Computed values

| formula | system | method | remark | peak cross-section of the O K-edge absorption (1st of 3 peaks) [Mb] | peak cross-section of the O K-edge absorption (2nd of 3 peaks) [Mb] | peak cross-section of the O K-edge absorption (3rd of 3 peaks) [Mb] |
|---|---|---|---|---|---|---|
| amorphous InGaZnO4 | O atom (neighbours Ga at 1.86 Å (which has 4 O), Ga at 1.88 Å (4 O), In at 2.20 Å (5 O); 2.41 Å from the defect) at an O vacancy (charge +2; the missing O was bonded to 2 Ga and 1 Zn; nearest metals Ga at 1.6 Å, Zn at 1.9 Å, Zn at 2.5 Å, Ga at 2.8 Å and Zn at 3.1 Å), 1 eV broadening, energy scale calibrated to ZnO's measured peak | r2SCAN with half a core hole | not checked against measurements; a learned potential made the glass; includes a lasting rearrangement of the glass | 0.99 | 1.15 | 0.58 |